Calculations on a neutral Nb vacancy in CaY6Nb6O18 (R-3) (Nb-rich) with r²SCAN yield a formation enthalpy of 3.65 eV.
With r2SCAN+U, we obtain for a neutral O vacancy in nickel aluminum oxide (P1) (O-rich) a formation enthalpy of 5.08 eV.
With r2SCAN+rVV10, we obtain for a neutral Te vacancy in HgMo2Te4 (P-3m1) (Te-rich) a formation enthalpy of 2.79 eV.
With r²SCAN, we obtain for a neutral Co vacancy in Nb20Co3Pt6Al (P2/m) (Co-rich) a formation enthalpy of 2.41 eV.
Calculations on a neutral Ir vacancy in CsCl-type IrGa (Pm-3m) (Ir-rich) with r²SCAN yield a formation enthalpy of -0.33 eV.
With r²SCAN, we obtain for a neutral N vacancy in RaHfN2 (Pna21) (N-rich) a formation enthalpy of 4.07 eV.
With r²SCAN, we obtain for a neutral vanadium vacancy in RbTl3Cr2V2Cl12 (Pm) (V-rich) a formation enthalpy of 1.31 eV.
With r²SCAN, we obtain for a neutral Sc vacancy in ScHBr2 (P63/mmc) (Sc-rich) a formation enthalpy of 7.08 eV.